Relaxed structures from a DFT study of these cases:
- an N vacancy with added 2 H near the interface of Si2N2O on Si(001)
- an N vacancy near the interface of Si2N2O on Si(001)

They can include metastable forms and reference structures, such as a clean host or a free molecule. Learned potentials proposed many of the starting structures, and made any amorphous part.

A periodic cell (H10N49O25Si161, charge +2, net moment 1 μB), relaxed in r2SCAN:
245
Lattice="11.5491 0 0 0 11.5491 0 -0.0578 0.2343 28.0609" pbc="T T T"
O 7.402 7.501 0.115
N 11.314 0.237 0.191
N 3.499 3.367 0.372
Si 9.491 3.893 0.716
Si 6.523 11.463 0.668
Si 1.38 0.348 0.906
Si 5.112 3.706 0.924
Si 5.937 7.625 0.893
Si 1.376 7.781 0.918
Si 9.689 0.086 1.011
Si 10.487 7.802 0.989
Si 2.068 4.035 1.166
Si 1.899 9.818 2.044
Si 5.799 1.798 2.093
Si 9.628 5.858 2.071
Si 5.963 9.638 2.112
Si 5.607 5.701 2.195
Si 9.511 2.055 2.258
Si 9.755 9.657 2.26
Si 1.661 2.091 2.427
Si 1.923 5.993 2.376
Si 3.893 9.748 3.381
Si 3.799 1.908 3.487
Si 7.656 5.798 3.453
Si 7.606 1.973 3.59
Si 11.47 5.77 3.601
Si 7.786 9.606 3.579
Si 0.09 9.742 3.62
Si 3.833 5.92 3.689
Si 11.345 2.038 3.751
Si 3.823 3.872 4.869
Si 7.661 3.92 4.899
Si 7.675 7.689 4.915
Si 11.523 7.758 4.92
Si 3.858 7.885 4.915
Si 3.818 11.582 4.885
Si 7.689 11.568 4.913
Si 11.5 0.066 5.015
Si 11.461 3.943 5.057
Si 5.73 3.922 6.248
Si 1.914 0.056 6.296
Si 1.916 3.883 6.273
Si 9.525 3.922 6.346
Si 9.593 7.735 6.3
Si 1.914 7.769 6.271
Si 5.757 7.786 6.296
Si 5.744 11.589 6.253
Si 9.567 11.579 6.336
Si 1.906 1.98 7.649
Si 5.743 1.987 7.599
Si 1.92 5.815 7.617
Si 5.714 5.827 7.631
Si 9.565 1.975 7.666
Si 9.562 5.83 7.699
Si 1.884 9.68 7.655
Si 5.745 9.703 7.662
Si 9.559 9.658 7.686
Si 3.832 2.001 8.987
Si 7.633 1.972 9.002
Si 11.513 1.979 8.994
Si -0.011 5.787 8.988
Si 3.807 5.802 9.014
Si 7.615 5.822 9.03
Si 3.813 9.691 9.02
Si 11.512 9.667 9.019
Si 7.637 9.692 9.053
Si -0.022 7.707 10.335
Si 3.807 7.734 10.339
Si 3.819 0.104 10.36
Si 3.8 3.882 10.404
Si 7.629 3.871 10.383
Si 11.52 3.878 10.394
Si 7.603 7.747 10.376
Si 7.629 11.633 10.403
Si 11.509 11.617 10.357
Si 9.576 7.691 11.643
Si 1.893 0.138 11.71
Si 9.566 3.859 11.731
Si 1.9 7.73 11.7
Si 5.682 7.725 11.746
Si 9.584 11.614 11.713
Si 5.718 3.85 11.772
Si 1.878 3.876 11.799
Si 5.7 11.646 11.778
Si 9.564 9.62 12.949
Si 1.888 9.721 12.949
Si 9.543 5.803 13.046
Si 9.602 1.95 13.137
Si 1.909 5.836 13.115
Si 5.746 5.775 13.095
Si 5.623 9.681 13.053
Si 1.866 1.972 13.238
Si 5.697 1.984 13.244
Si 7.617 9.55 14.241
Si 11.515 9.753 14.234
Si 11.467 5.891 14.374
Si 3.679 9.728 14.436
Si 7.704 1.922 14.525
Si 3.859 5.763 14.482
Si 7.659 5.756 14.473
Si 11.462 2.002 14.617
Si 3.766 1.959 14.688
Si 11.483 7.909 15.6
Si 7.57 11.378 15.645
Si 7.57 7.735 15.74
Si 3.789 7.756 15.701
Si 11.341 11.464 15.813
Si 7.824 3.869 15.905
Si -0.006 4.083 15.855
Si 3.823 3.948 16.048
Si 3.69 11.512 16.041
Si 1.818 7.491 16.858
Si 9.55 8.2 16.867
Si 5.754 10.684 16.956
Si 5.632 8.174 17.076
Si 9.336 11.132 17.142
Si 5.897 3.63 17.203
Si 9.749 4.387 17.336
Si 1.835 4.472 17.299
Si 1.585 11.406 17.31
N 1.703 6.101 17.967
N 9.183 9.586 18.033
O 9.363 0.985 18.067
O 1.621 9.965 18.183
N 6.085 2.157 18.272
H -0.009 1.078 18.404
H 10.058 3.36 18.361
Si 9.804 6.583 18.433
N 1.002 1.007 18.513
O 5.312 7.295 18.487
N 6.292 4.67 18.611
O 1.618 3.62 18.679
Si 6.141 0.473 18.778
N 8.352 7.163 19.173
Si 5.527 5.963 19.412
Si 8.85 1.485 19.518
Si 1.579 2.247 19.512
Si 6.614 3.246 19.502
N 11.135 7.147 19.54
H 3.123 8.005 19.505
Si 8.436 8.868 19.47
Si 1.141 6.478 19.55
Si 1.384 9.619 19.747
N 4.913 11.169 19.797
N 7.509 0.487 19.913
N 3.258 1.961 19.907
N 8.201 3.028 20.015
N 4.09 5.167 19.965
H 8.013 6.688 20.003
O 6.958 9.38 19.985
N 2.333 8.028 20.166
Si 3.569 0.375 20.411
O 10.118 1.245 20.509
Si 4.033 3.424 20.555
N 2.245 10.826 20.618
Si 11.062 8.495 20.65
O 5.6 3.059 20.784
N 1.336 5.439 20.842
O 6.302 6.416 20.829
Si 5.693 9.971 20.838
N 9.456 8.944 20.876
N 0.749 2.587 21.027
Si 3.02 5.504 21.249
N 4.853 8.578 21.461
Si 7.558 0.356 21.63
Si 10.796 2.158 21.68
Si 8.373 3.293 21.729
N 3.033 3.887 21.82
Si 1.317 3.992 21.819
O 9.974 3.572 21.862
Si 3.228 8.185 21.864
Si 6.031 7.402 22.116
N 6.129 11.106 22.093
O 3.67 0.291 22.237
H 7.557 4.422 22.152
O 0.147 8.239 22.151
Si 2.326 10.82 22.304
N 8.804 11.021 22.34
Si 8.834 9.335 22.435
N 8.035 1.789 22.544
N 3.114 6.632 22.514
N 7.334 8.435 22.667
N 2.725 9.359 23
O 1.077 11.429 23.023
Si 5.15 0.373 23.179
N 10.758 1.48 23.281
N 5.157 2.064 23.359
H 6.046 2.549 23.391
Si 9.148 0.74 23.468
N 0.843 4.314 23.465
N 5.443 6.401 23.479
H 7.067 8.637 23.634
Si 11.19 8.093 23.719
O 7.976 6.054 23.874
N 10.575 6.534 23.918
N 9.841 9.164 23.878
Si 0.808 1.163 23.987
N 2.235 2.14 23.967
Si 3.831 6.003 24.011
Si 3.907 2.643 24.339
N 3.531 4.341 24.402
Si 11.351 5.144 24.46
Si 6.566 5.934 24.641
Si 1.928 3.712 24.678
Si 2.275 9.393 24.694
Si 9.25 5.965 24.819
N 0.974 8.238 24.811
N 5.151 11.386 24.768
N 8.493 11.537 24.909
N 9.91 4.375 25.01
H 1.882 10.732 25.028
H 5.07 10.418 25.053
O 6.555 4.419 25.199
Si 9.246 10.027 25.265
N 3.253 6.784 25.426
O 0.602 0.764 25.531
O 3.55 9.277 25.741
O 6.475 7.063 25.811
N 0.67 5.59 25.909
Si 1.555 7.008 25.895
N 4.138 2.125 25.996
O 8.115 9.149 26.044
Si 5.374 0.964 26.079
N 6.84 1.913 26.123
O 8.963 6.678 26.247
N 9.777 1.729 26.291
N 1.653 3.297 26.329
O 10.445 10.502 26.258
Si 8.244 0.958 26.385
Si 9.763 3.431 26.431
Si 10.973 0.492 26.579
Si 6.868 3.587 26.593
Si 7.742 7.688 26.624
Si 3.603 7.934 26.683
Si 2.939 2.474 27.172
N 8.365 3.862 27.342
Si 0.791 4.447 27.281
N 2.028 7.707 27.396
O 5.452 11.593 27.419
O 5.775 4.215 27.56
H 10.035 8.203 27.636
N 10.786 3.965 27.684
O 4.77 8.004 27.746
O 2.394 1.049 27.788
N 8.134 0.272 28.007

A periodic cell (H10N49O25Si161, charge +1), relaxed in r2SCAN:
245
Lattice="11.5491 0 0 0 11.5491 0 -0.0578 0.2343 28.0609" pbc="T T T"
O 7.376 7.451 0.11
N 11.334 0.215 0.166
N 3.51 3.327 0.36
Si 9.49 3.894 0.716
Si 6.546 11.467 0.674
Si 1.386 0.322 0.905
Si 5.115 3.695 0.914
Si 5.91 7.625 0.87
Si 1.371 7.771 0.913
Si 9.71 0.093 0.991
Si 10.482 7.815 0.995
Si 2.086 4.018 1.146
Si 5.821 1.81 2.101
Si 9.625 5.872 2.067
Si 5.974 9.643 2.106
Si 1.904 9.812 2.05
Si 5.592 5.709 2.182
Si 9.529 2.063 2.255
Si 9.766 9.681 2.264
Si 1.673 2.088 2.416
Si 1.927 5.984 2.363
Si 7.651 5.835 3.44
Si 3.908 9.781 3.381
Si 3.813 1.938 3.484
Si 7.626 2.009 3.592
Si 11.475 5.796 3.592
Si 7.794 9.644 3.58
Si 0.1 9.774 3.626
Si 11.362 2.068 3.747
Si 3.833 5.949 3.683
Si 3.837 0.075 4.892
Si 7.702 0.063 4.921
Si 3.837 3.909 4.866
Si 7.675 3.966 4.894
Si 7.688 7.728 4.91
Si -0.011 7.791 4.912
Si 3.871 7.922 4.906
Si 11.514 0.108 5.023
Si 11.48 3.978 5.049
Si 5.746 3.984 6.246
Si 1.931 0.118 6.302
Si 5.763 0.109 6.269
Si 1.933 3.939 6.27
Si 9.545 3.984 6.336
Si 1.93 7.826 6.264
Si 5.771 7.845 6.289
Si 9.611 7.793 6.29
Si 9.579 0.096 6.35
Si 5.767 2.071 7.619
Si 1.945 5.878 7.608
Si 5.735 5.896 7.63
Si 1.927 2.051 7.658
Si 9.582 2.058 7.677
Si 9.596 5.895 7.684
Si 1.902 9.74 7.651
Si 9.579 9.716 7.685
Si 5.764 9.763 7.66
Si -0.015 2.072 9.004
Si 3.852 2.095 9.003
Si 7.66 2.101 9.033
Si 0.019 5.869 8.98
Si 3.825 5.886 9.011
Si 7.654 5.915 9.009
Si -0.015 9.743 9.017
Si 3.831 9.767 9.015
Si 7.657 9.769 9.051
Si -0.013 0.153 10.35
Si 0.011 7.785 10.334
Si 3.824 7.819 10.341
Si 3.843 0.184 10.352
Si 7.664 0.182 10.376
Si 0.001 3.983 10.403
Si 3.818 3.99 10.424
Si 7.662 4.028 10.425
Si 7.643 7.821 10.373
Si 9.618 7.795 11.648
Si 1.919 0.237 11.704
Si 5.744 0.205 11.742
Si 9.608 0.17 11.694
Si 1.922 7.84 11.714
Si 5.713 7.797 11.725
Si 1.897 4.004 11.827
Si 5.73 4.024 11.804
Si 9.62 4.025 11.77
Si 9.627 9.731 12.938
Si 1.918 9.834 12.962
Si 5.726 9.763 12.972
Si 9.621 2.07 13.095
Si 9.61 5.975 13.135
Si 1.895 2.082 13.225
Si 5.75 2.113 13.18
Si 5.69 5.938 13.204
Si 1.917 5.973 13.163
Si 7.685 9.597 14.215
Si 3.815 9.841 14.318
Si -0.005 9.941 14.267
Si 7.731 1.996 14.483
Si 7.667 5.852 14.492
Si -0.005 6.155 14.51
Si 3.847 2.129 14.606
Si 11.46 2.146 14.566
Si 3.771 5.965 14.655
Si 7.666 11.436 15.582
Si 11.397 0.131 15.849
Si 11.498 4.208 15.788
Si 7.633 7.81 15.771
Si 3.741 8.061 15.837
Si 0.086 8.231 15.807
Si 3.892 11.649 15.817
Si 7.756 3.921 15.874
Si 3.782 4.023 16.1
Si 9.618 8.333 16.94
Si 5.859 10.752 16.886
Si 1.862 11.406 17.002
Si 5.671 8.221 17.11
Si 1.936 9.031 17.14
Si 5.867 3.663 17.245
Si 9.677 4.404 17.25
Si 9.37 11.206 17.155
Si 1.707 4.348 17.314
H 2.088 6.627 17.631
O 9.272 1.076 18.007
N 1.612 5.888 18.142
N 9.111 9.671 18.067
N 6.078 2.19 18.279
H 10.011 3.422 18.297
Si 9.682 6.55 18.353
O 5.301 7.245 18.444
O 1.316 3.264 18.48
N 1.909 0.562 18.599
N 6.306 4.684 18.639
Si 6.144 0.489 18.742
N 8.251 7.195 19.049
Si 5.464 5.941 19.437
Si 8.836 1.457 19.507
Si 1.689 2.063 19.469
Si 6.646 3.254 19.519
Si 8.319 8.886 19.465
Si 1.744 9.204 19.527
N 4.856 11.141 19.601
Si 3.292 0.218 19.674
Si 1.178 6.331 19.738
O 0.113 9.34 19.748
H 7.81 6.699 19.82
N 10.944 6.748 19.832
N 7.491 0.464 19.885
O 6.834 9.361 19.948
N 3.352 1.942 19.968
N 8.243 3.013 19.997
N 4.091 5.06 20.03
N 2.14 7.708 20.328
O 10.113 1.126 20.448
H 10.623 6.044 20.509
N 2.493 10.438 20.516
Si 4.116 3.299 20.668
Si 10.863 8.347 20.735
O 5.712 3.053 20.849
O 6.281 6.418 20.827
Si 5.514 9.956 20.758
N 1.322 5.161 20.897
N 9.265 8.771 20.929
N 0.823 2.354 21.006
Si 3.009 5.353 21.312
N 4.738 8.514 21.429
Si 7.489 0.294 21.602
Si 10.833 1.994 21.62
Si 8.432 3.225 21.719
O 10.054 3.442 21.802
Si 3.096 8.021 21.814
Si 1.381 3.737 21.875
N 3.095 3.754 21.917
N 6.031 11.075 21.993
Si 5.924 7.387 22.117
H 7.704 4.399 22.177
O 0.009 8.192 22.179
Si 2.398 10.666 22.201
N 8.715 10.933 22.336
N 8.039 1.724 22.505
Si 8.697 9.253 22.487
N 3.062 6.49 22.556
O 3.599 11.639 22.586
N 7.19 8.417 22.736
O 1.072 11.349 22.785
N 2.588 9.172 22.956
Si 5.087 0.255 23.194
N 10.751 1.343 23.23
Si 9.131 0.66 23.428
N 5.148 1.963 23.366
H 6.044 2.431 23.414
N 0.812 4.158 23.485
N 5.395 6.334 23.481
H 6.833 8.722 23.644
Si 11.12 8.037 23.759
Si 0.825 0.988 23.881
O 7.966 6.03 23.868
N 10.562 6.449 23.906
N 9.75 9.083 23.915
N 2.211 2.038 23.97
Si 3.791 5.908 24.037
Si 3.885 2.547 24.314
Si 11.34 5.055 24.442
N 3.493 4.248 24.466
Si 6.548 5.909 24.621
Si 2.224 9.312 24.621
Si 1.894 3.585 24.709
Si 9.234 5.909 24.82
N 0.899 8.183 24.848
N 5.336 11.302 24.799
H 1.85 10.668 24.884
N 8.507 11.511 24.91
N 9.886 4.319 25.017
H 5.181 10.353 25.113
O 6.565 4.399 25.201
Si 9.206 9.988 25.291
O 0.573 0.624 25.443
N 3.225 6.733 25.44
O 3.48 9.247 25.709
O 6.455 7.033 25.8
N 0.673 5.508 25.892
Si 1.526 6.951 25.897
N 4.133 2.035 25.983
Si 5.41 0.915 26.066
N 6.857 1.899 26.13
O 8.066 9.139 26.09
O 8.955 6.661 26.235
N 9.799 1.697 26.299
O 10.405 10.447 26.295
Si 8.259 0.941 26.372
N 1.623 3.185 26.365
Si 9.765 3.392 26.446
Si 10.982 0.435 26.545
Si 6.874 3.568 26.59
Si 7.717 7.655 26.614
Si 3.568 7.918 26.66
Si 2.956 2.404 27.169
Si 0.795 4.388 27.274
N 8.367 3.837 27.356
N 2.003 7.668 27.398
O 5.463 11.596 27.45
O 5.783 4.208 27.557
H 10.017 8.206 27.646
N 10.784 3.948 27.697
O 4.742 8.028 27.727
O 2.43 0.984 27.812
N 8.15 0.269 28.01

A periodic cell (H10N49O25Si161, charge +1), relaxed in r2SCAN:
245
Lattice="11.5491 0 0 0 11.5491 0 -0.0578 0.2343 28.0609" pbc="T T T"
O 7.419 7.511 0.117
N 11.318 0.226 0.179
N 3.504 3.358 0.366
Si 9.492 3.883 0.707
Si 6.528 11.453 0.653
Si 1.379 0.343 0.903
Si 5.117 3.698 0.917
Si 5.949 7.626 0.888
Si 1.38 7.782 0.913
Si 9.694 0.083 1.001
Si 10.49 7.807 0.994
Si 2.073 4.032 1.156
Si 1.898 9.82 2.047
Si 5.8 1.793 2.089
Si 9.629 5.857 2.064
Si 5.966 9.641 2.11
Si 5.612 5.701 2.187
Si 9.512 2.053 2.255
Si 9.758 9.665 2.265
Si 1.66 2.093 2.423
Si 1.925 5.992 2.371
Si 3.895 9.76 3.383
Si 3.799 1.917 3.486
Si 7.659 5.807 3.451
Si 7.606 1.981 3.588
Si 11.471 5.78 3.599
Si 7.787 9.622 3.582
Si 0.091 9.758 3.627
Si 3.837 5.93 3.682
Si 11.345 2.05 3.751
Si 3.818 0.048 4.891
Si 3.823 3.885 4.869
Si 7.659 3.931 4.9
Si 7.675 7.702 4.914
Si 11.523 7.772 4.919
Si 3.858 7.897 4.912
Si 7.687 11.583 4.922
Si 11.497 0.084 5.024
Si 11.459 3.957 5.058
Si 1.912 0.079 6.304
Si 5.743 0.063 6.265
Si 1.914 3.904 6.276
Si 5.729 3.942 6.252
Si 1.913 7.789 6.271
Si 5.756 7.807 6.297
Si 9.592 7.759 6.299
Si 9.562 0.057 6.35
Si 9.522 3.943 6.351
Si 5.74 2.015 7.614
Si 1.917 5.839 7.62
Si 5.71 5.851 7.634
Si 1.902 2.006 7.661
Si 9.555 2.005 7.686
Si 9.561 5.859 7.698
Si 1.88 9.701 7.66
Si 5.742 9.722 7.669
Si 9.555 9.68 7.693
Si 3.827 2.033 9.001
Si 7.623 2.016 9.033
Si 11.507 2.013 9.009
Si -0.015 5.821 8.992
Si 3.803 5.834 9.018
Si 7.615 5.863 9.03
Si 3.808 9.717 9.028
Si 11.508 9.694 9.027
Si 7.633 9.72 9.064
Si 11.522 7.737 10.348
Si 3.812 0.132 10.369
Si 7.621 0.113 10.416
Si 11.503 0.096 10.367
Si 3.792 3.922 10.415
Si 7.623 3.937 10.406
Si 11.512 3.92 10.404
Si 3.797 7.763 10.352
Si 7.596 7.778 10.392
Si 1.886 0.17 11.721
Si 9.571 7.722 11.66
Si 1.892 7.767 11.719
Si 9.578 11.641 11.725
Si 5.691 0.13 11.792
Si 1.869 3.925 11.811
Si 5.704 3.939 11.792
Si 9.565 3.914 11.754
Si 5.669 7.77 11.763
Si 9.556 9.648 12.967
Si 1.881 9.757 12.969
Si 9.603 1.989 13.136
Si 1.892 5.879 13.145
Si 9.543 5.853 13.092
Si 5.601 9.715 13.08
Si 1.863 2.018 13.233
Si 5.719 2.053 13.211
Si 5.688 5.855 13.161
Si 7.604 9.566 14.255
Si 11.506 9.765 14.255
Si 11.469 5.944 14.43
Si 7.705 1.95 14.521
Si 7.632 5.794 14.494
Si 3.659 9.78 14.476
Si 11.457 2.032 14.616
Si 3.802 2.069 14.626
Si 3.793 5.894 14.582
Si 7.573 11.403 15.643
Si 11.509 7.96 15.68
Si 7.528 7.76 15.771
Si 11.35 11.49 15.809
Si 7.807 3.889 15.906
Si -0.014 4.099 15.874
Si 3.606 7.877 15.872
Si 3.733 11.662 15.953
Si 3.808 4.005 16.061
Si 9.533 8.194 16.877
Si 5.738 10.723 16.934
Si 5.567 8.193 17.098
Si 9.342 11.143 17.136
Si 5.883 3.637 17.21
Si 1.667 11.613 17.221
Si 9.726 4.399 17.339
Si 1.818 4.503 17.328
Si 1.667 7.76 17.294
N 1.653 6.104 18.003
N 9.172 9.598 18.018
O 9.337 0.996 18.059
O 2.123 10.316 18.101
H 11.502 1.262 18.238
N 6.074 2.157 18.265
H 10.027 3.355 18.349
N 0.941 1.117 18.425
Si 9.795 6.573 18.464
O 5.292 7.283 18.51
N 6.289 4.663 18.618
O 1.65 3.657 18.722
Si 6.124 0.467 18.777
N 8.335 7.176 19.169
Si 5.51 5.941 19.427
Si 1.53 9.376 19.355
Si 8.834 1.474 19.519
Si 1.562 2.253 19.506
Si 6.604 3.234 19.503
Si 8.448 8.879 19.464
Si 1.119 6.41 19.611
N 11.082 7.017 19.631
H 3.205 7.73 19.608
N 4.915 11.134 19.776
N 7.491 0.482 19.912
N 3.228 1.891 19.889
N 8.192 3.019 20.019
N 4.082 5.122 19.981
H 7.98 6.71 19.998
O 6.969 9.37 19.994
N 2.407 7.861 20.242
Si 3.504 0.262 20.337
O 10.099 1.225 20.506
Si 4.015 3.356 20.547
N 2.244 10.642 20.53
Si 11.123 8.501 20.569
O 5.589 3.012 20.777
O 6.301 6.377 20.84
N 9.508 8.976 20.834
Si 5.681 9.941 20.827
N 1.332 5.382 20.905
N 0.741 2.549 21.033
Si 3.022 5.455 21.277
N 4.87 8.54 21.479
Si 7.531 0.334 21.63
Si 10.787 2.127 21.675
Si 8.365 3.271 21.734
N 3.038 3.822 21.829
Si 1.324 3.935 21.842
O 9.967 3.54 21.874
Si 3.241 8.121 21.878
Si 6.049 7.377 22.121
O 0.174 8.275 22.111
N 6.109 11.072 22.086
O 3.617 0.214 22.19
H 7.552 4.399 22.165
Si 2.275 10.709 22.206
N 8.783 10.999 22.332
Si 8.866 9.315 22.395
N 8.021 1.766 22.546
N 3.134 6.57 22.555
N 7.38 8.388 22.646
N 2.733 9.307 22.995
O 1.07 11.371 22.974
Si 5.079 0.315 23.141
N 10.757 1.437 23.271
N 5.131 2.006 23.333
H 6.031 2.469 23.325
Si 9.141 0.713 23.452
N 0.845 4.259 23.486
N 5.463 6.379 23.5
H 7.149 8.572 23.626
Si 11.221 8.085 23.675
O 7.997 6.043 23.889
N 10.604 6.52 23.9
N 9.864 9.15 23.854
Si 0.815 1.096 23.952
N 2.238 2.086 23.967
Si 3.85 5.96 24.033
Si 3.909 2.6 24.324
N 3.534 4.294 24.411
Si 11.37 5.129 24.459
Si 6.587 5.907 24.65
Si 1.932 3.653 24.678
Si 2.293 9.374 24.671
N 5.124 11.353 24.748
Si 9.281 5.966 24.817
N 0.989 8.219 24.799
N 8.503 11.514 24.903
N 9.925 4.37 25.014
H 5.041 10.387 25.04
H 1.906 10.713 25.01
O 6.567 4.386 25.191
Si 9.258 10.002 25.242
O 0.6 0.719 25.506
N 3.267 6.739 25.454
O 3.562 9.245 25.729
O 6.497 7.013 25.842
N 0.668 5.584 25.92
Si 1.562 6.996 25.891
N 4.143 2.096 25.992
O 8.12 9.125 26.019
Si 5.374 0.929 26.053
N 6.843 1.883 26.113
N 9.783 1.714 26.285
N 1.651 3.27 26.335
O 9 6.678 26.25
O 10.44 10.477 26.26
Si 8.252 0.936 26.369
Si 9.771 3.416 26.424
Si 10.976 0.468 26.561
Si 6.873 3.556 26.583
Si 7.763 7.671 26.624
Si 3.611 7.914 26.682
Si 2.949 2.457 27.167
N 8.369 3.841 27.335
Si 0.794 4.434 27.274
N 2.031 7.707 27.395
O 5.463 11.565 27.403
O 5.784 4.19 27.554
H 10.033 8.221 27.645
N 10.79 3.949 27.685
O 4.776 8.002 27.749
O 2.405 1.036 27.795
N 8.14 0.261 28.001

A periodic cell (H10N49O25Si161, charge +1), relaxed in r2SCAN:
245
Lattice="11.5491 0 0 0 11.5491 0 -0.0578 0.2343 28.0609" pbc="T T T"
O 7.377 7.514 0.092
N 11.336 0.231 0.16
N 3.512 3.342 0.373
Si 9.5 3.911 0.725
Si 6.553 11.489 0.681
Si 1.387 0.337 0.9
Si 5.117 3.71 0.924
Si 5.908 7.655 0.857
Si 1.367 7.789 0.907
Si 9.712 0.098 0.984
Si 10.48 7.813 0.993
Si 2.085 4.028 1.161
Si 5.823 1.816 2.108
Si 9.626 5.872 2.08
Si 5.971 9.653 2.108
Si 1.899 9.816 2.053
Si 5.594 5.726 2.174
Si 9.529 2.06 2.253
Si 9.76 9.677 2.256
Si 1.672 2.086 2.422
Si 1.926 5.995 2.364
Si 7.646 5.815 3.446
Si 3.901 9.758 3.384
Si 3.811 1.915 3.488
Si 7.628 1.986 3.597
Si 11.475 5.778 3.599
Si 7.791 9.617 3.579
Si 0.09 9.748 3.627
Si 3.833 5.932 3.685
Si 11.357 2.041 3.75
Si 3.824 0.044 4.89
Si 3.831 3.882 4.869
Si 7.666 3.936 4.9
Si 7.679 7.699 4.918
Si 11.526 7.762 4.923
Si 3.864 7.893 4.918
Si 7.694 11.578 4.919
Si 11.502 0.074 5.023
Si 11.468 3.949 5.054
Si 1.918 0.065 6.3
Si 5.75 0.053 6.263
Si 1.922 3.89 6.272
Si 5.737 3.931 6.256
Si 9.531 3.932 6.346
Si 9.596 7.74 6.306
Si 1.918 7.777 6.273
Si 5.763 7.793 6.304
Si 9.568 11.589 6.348
Si 5.748 2 7.616
Si 1.926 5.82 7.617
Si 5.723 5.834 7.646
Si 1.909 1.99 7.655
Si 9.562 1.989 7.68
Si 9.57 5.833 7.704
Si 1.885 9.688 7.657
Si 5.748 9.712 7.668
Si 9.561 9.664 7.694
Si 3.831 2.009 8.998
Si 7.635 1.989 9.033
Si 11.515 1.988 9.003
Si -0.003 5.789 8.991
Si 3.807 5.807 9.02
Si 7.631 5.824 9.046
Si 3.813 9.698 9.022
Si 11.516 9.675 9.024
Si 7.638 9.7 9.063
Si -0.014 7.709 10.334
Si 3.804 7.741 10.341
Si 3.815 0.107 10.367
Si 7.633 0.088 10.421
Si 3.794 3.89 10.419
Si 7.63 3.889 10.429
Si 11.525 3.886 10.406
Si 7.617 7.753 10.385
Si 11.512 11.625 10.367
Si 1.893 0.141 11.725
Si 1.898 7.74 11.708
Si 5.684 7.71 11.736
Si 9.596 7.716 11.653
Si 9.593 11.62 11.731
Si 1.875 3.879 11.823
Si 5.695 3.867 11.808
Si 9.588 3.873 11.765
Si 5.694 11.642 11.785
Si 9.615 9.634 12.982
Si 1.887 9.724 12.967
Si 5.644 9.653 13.031
Si 5.693 5.798 13.144
Si 9.542 5.838 13.06
Si 1.899 5.851 13.129
Si 9.618 1.948 13.164
Si 1.866 1.969 13.261
Si 5.683 1.978 13.252
Si 7.638 9.528 14.215
Si 0.005 9.794 14.319
Si 11.463 5.948 14.387
Si 3.712 9.666 14.403
Si 7.696 1.921 14.513
Si 7.638 5.76 14.466
Si 3.801 5.784 14.565
Si 3.762 1.934 14.713
Si 11.476 1.986 14.663
Si 7.626 11.365 15.59
Si 7.549 7.729 15.73
Si 11.506 7.946 15.681
Si 11.493 4.109 15.806
Si 3.684 7.785 15.813
Si 7.773 3.867 15.887
Si 3.736 11.416 15.974
Si 11.428 11.474 15.971
Si 3.775 3.925 16.09
Si 9.52 8.197 16.873
Si 5.822 10.701 16.909
Si 5.611 8.182 17.076
Si 9.345 11.126 17.145
Si 5.868 3.666 17.233
Si 1.742 7.618 17.199
Si 1.738 4.447 17.282
Si 9.692 4.374 17.285
Si 1.771 11.202 17.414
O 9.291 1.005 18.002
N 1.628 6.039 18.02
N 9.078 9.579 18.006
N 6.091 2.21 18.287
H 10.044 3.334 18.272
Si 9.716 6.533 18.411
O 5.302 7.304 18.478
O 1.363 3.486 18.558
N 6.292 4.711 18.619
Si 6.183 0.517 18.728
N 1.94 0.806 18.682
Si 1.542 9.26 18.938
N 8.246 7.151 19.09
Si 5.511 5.997 19.433
Si 8.301 8.856 19.424
Si 8.879 1.49 19.481
Si 1.731 2.27 19.526
Si 6.662 3.294 19.509
Si 1.047 6.354 19.618
N 10.983 6.919 19.63
N 4.877 11.256 19.638
Si 3.35 0.447 19.696
O 0.091 9.484 19.69
N 7.525 0.507 19.883
H 7.925 6.689 19.936
O 6.839 9.414 19.906
N 3.407 2.13 20.02
N 8.262 3.046 19.971
N 4.11 5.183 20.032
N 2.096 7.905 20.333
O 10.165 1.221 20.435
H 3.306 9.956 20.463
N 2.551 10.631 20.534
Si 10.822 8.369 20.582
Si 4.165 3.472 20.717
O 6.3 6.476 20.84
Si 5.601 10.062 20.763
O 5.756 3.184 20.872
N 1.331 5.301 20.87
N 9.252 8.843 20.876
N 0.851 2.494 21.042
H 1.359 8.127 21.032
Si 2.998 5.498 21.274
N 4.795 8.621 21.423
Si 7.535 0.381 21.596
Si 10.855 2.103 21.617
Si 8.451 3.303 21.688
O 10.064 3.534 21.796
Si 3.204 8.132 21.845
Si 1.387 3.892 21.884
N 3.102 3.921 21.933
N 6.079 11.161 22.01
H 7.713 4.475 22.13
Si 5.977 7.451 22.118
O -0.01 8.242 22.068
Si 2.418 10.812 22.251
N 8.765 11.016 22.317
Si 8.739 9.334 22.439
N 8.066 1.806 22.499
N 3.081 6.609 22.547
N 7.228 8.498 22.72
O 3.64 11.715 22.703
O 1.079 11.482 22.77
N 2.595 9.279 22.923
Si 5.154 0.338 23.229
N 10.767 1.453 23.233
Si 9.16 0.744 23.421
N 5.182 2.048 23.381
H 6.067 2.536 23.433
N 0.843 4.275 23.497
N 5.41 6.409 23.475
H 6.884 8.8 23.634
Si 11.136 8.083 23.676
Si 0.831 1.109 23.887
O 7.965 6.082 23.854
N 10.565 6.51 23.895
N 9.79 9.15 23.862
N 2.228 2.138 23.967
Si 3.808 5.982 24.028
Si 3.904 2.617 24.325
N 3.528 4.326 24.48
Si 11.344 5.128 24.456
Si 6.556 5.968 24.622
Si 2.22 9.372 24.602
Si 1.922 3.681 24.715
Si 9.236 5.966 24.802
N 0.92 8.217 24.775
N 5.412 11.363 24.82
H 1.801 10.715 24.866
N 8.536 11.569 24.893
N 9.895 4.379 25.017
H 5.245 10.412 25.12
O 6.576 4.463 25.215
Si 9.242 10.041 25.25
O 0.592 0.711 25.442
N 3.229 6.804 25.425
O 3.477 9.317 25.686
O 6.461 7.106 25.786
N 0.673 5.573 25.908
Si 1.527 7.014 25.876
N 4.139 2.077 25.986
Si 5.427 0.971 26.087
N 6.872 1.95 26.14
O 8.107 9.187 26.054
O 8.95 6.703 26.223
N 9.807 1.747 26.303
O 10.444 10.493 26.254
Si 8.271 0.981 26.367
N 1.642 3.255 26.362
Si 9.773 3.445 26.444
Si 10.995 0.486 26.536
Si 6.886 3.619 26.598
Si 7.731 7.716 26.599
Si 3.563 7.988 26.648
Si 2.955 2.44 27.17
Si 0.803 4.44 27.285
N 8.378 3.886 27.36
N 1.992 7.743 27.374
O 5.459 11.645 27.464
O 5.782 4.229 27.565
H 10.022 8.202 27.642
N 10.794 3.986 27.699
O 4.735 8.074 27.717
O 2.416 1.016 27.795
N 8.155 0.286 27.998
